At the r2SCANh level, ScLuSi₂O₇ in C2 shows a calculated VBM–CBM gap of 6.27 eV.